Simulation summary

* monoclinic F8K2Pd in No. 12: HSE highest F on-site moment magnitude within atom-centered spheres 0.48 μ_B, highest Pd on-site moment magnitude within atom-centered spheres 0.43 μ_B
* cubic BiMn6O12P in No. 216: HSE highest Mn on-site moment magnitude within atom-centered spheres 3.73 μ_B